Simulation summary

formula & symmetry & system & method & remark & result \\
\hline
VInAsF6 & P3 & - & LDA & doubtful: it includes the strain energy of another functional's geometry & formation enthalpy -2.11 eV per atom \\
Mg$_6$NiPtPd$_4$ & I4/mmm & - & r²SCAN & - & average DOS within approximately ±0.4 eV of the Fermi level 0.295 states/eV per atom \\
Ga$_3$AlNAs$_3$ & Pm & +1% equibiaxial strain in (001) & r²SCAN & - & longest center-to-vertex distance in the As coordination polyhedron 2.557 Å; strain perpendicular to the (001) plane -0.551 % \\
antiperovskite Sc3InC & Pm-3m & - & PET-OMAD-S (machine-learned potential) & - & Poisson's ratio (Voigt–Reuss–Hill average) 0.182; longitudinal sound velocity v$_l$ (polycrystalline) 6.586 km/s; isotropic aggregate V$_S$ 4.108 km/s; θ$_D$ from elastic constants 511.8 K \\
InGaO3 & Pcca & on the lattice of BiGaO3 & r2SCAN+D3(BJ)-ATM & without LO-TO splitting & maximum zone-center phonon frequency (no LO-TO splitting) 669 cm-1 \\
In5Al3P8 & R3m & - & r²SCAN & - & orientationally averaged effective hole mass (harmonic average) 0.306 m₀ \\
CdS & R3m & +0.75% equibiaxial strain in (0001) & LDA & - & strain energy E$_s$ 0.875 meV atom⁻¹; average in-plane stress (σ$_{xx}$ + σ$_{yy}$)/2 (tensile > 0) 0.767 GPa \\
SrPtTeO$_6$ & P312 & -4.5% (0001) biaxial strain, out-of-plane dimension fixed & r²SCAN & - & ε(0) 7.9 \\
Ir$_5$Tl & Cmmm & using the Pt$_5$Tl cell parameters & PBEsol+SOC & - & average DOS within approximately ±0.2 eV of the Fermi level 1.155 states/eV per atom \\
Al$_7$PSb$_6$ & I$\bar{4}$m2 & - & r²SCAN & - & formation enthalpy -0.30 eV per atom \\
La$_3$Sb$_2$S & P$\bar{3}$m1 & - & MACE-MPA-0 (machine-learned potential) & without LO-TO splitting & maximum zone-center phonon frequency (no LO-TO splitting) 190 cm-1 \\
TiMoCu & P4/nmm & +0.75% equibiaxial strain in (100) & r²SCAN & - & unit-cell edge length c 8.895 Å; theoretical density 7.859 g/cm3; ⟨d$_{NN}$⟩ 2.630 Å; shortest Ti–neighbor distance in the first coordination shell 2.641 Å; longest center-to-vertex distance in the Ti coordination polyhedron 2.747 Å; strain perpendicular to the (100) plane -0.573 % \\
InHfIr$_2$ & I4/mmm & - & optPBE-vdW & - & average DOS within approximately ±0.4 eV of the Fermi level 0.257 states/eV per atom \\
Ti$_2$Si & P$\bar{6}$2m & - & TPSS & - & average DOS within approximately ±0.2 eV of the Fermi level 0.560 states/eV per atom \\
ordered Cd$_{0.6}$Zn$_{0.4}$Se$_{0.4}$Te$_{0.6}$ & Imm2 & - & HSE12+SOC & - & computed bandgap 1.49 eV \\
LiTlCl2 & Cmcm & +3% biaxial strain in the (010) plane & HSE06 & - & computed smallest direct gap 4.784 eV \\
Sr2PbSnO6 & P21/c & - & PBEsol & - & formation enthalpy -2.06 eV per atom \\
B$_5$Bi$_2$As$_2$Sb & R3m & +1% equibiaxial strain in (0001) & r²SCAN & without LO-TO splitting & maximum zone-center phonon frequency (no LO-TO splitting) 660 cm-1 \\
Ba$_2$SrF$_6$ & Immm & - & r²SCAN & - & frequency of the lowest Γ-point optical mode (negative values denote imaginary frequencies) 83.60 cm-1; direction-averaged optical dielectric constant 2.242; n$_∞$ (orientational average) 1.497 \\
Sc2AuAg & P4/mmm & - & HSEsol+SOC & - & computed bandgap 0.00 eV \\
Be2Zn2TeSe3 & C2 & - & PET-MAD-S 1.6 (machine-learned potential) & - & bulk elastic modulus 63 GPa \\
MgSiO$_3$ & Ibam & +3.38% [001]/[010] shear strain & HSE06 & - & frequency of the lowest Γ-point optical mode (negative values denote imaginary frequencies) 25.99 cm-1 \\
Sr2NiCuP2 & P-6m2 & - & SevenNet-l3i5 (machine-learned potential) & - & arithmetic mean of the Voigt and Reuss shear moduli 34.67 GPa; VRH Young's modulus 89.18 GPa; single-crystal elastic constant C11 133.3 GPa; single-crystal elastic constant C12 49.93 GPa; single-crystal elastic constant C13 44.11 GPa; single-crystal elastic constant C33 93.13 GPa \\
Al$_2$BP$_3$ & P3m1 & +2% uniaxial strain parallel to [0001] & WC & - & strain energy E$_s$ 4.538 meV atom⁻¹; uniaxial tensile stress (negative in compression) 4.156 GPa \\